1. Ga2MgTe4 in #82: SevenNet-0 (machine-learned potential) C44 14.90 GPa, Poisson's ratio (Voigt–Reuss–Hill average) 0.298, longitudinal sound velocity v_l (polycrystalline) 2.713 km/s, speed of sound (shear waves, polycrystal) 1.456 km/s, Debye temperature (elastic) 150.7 K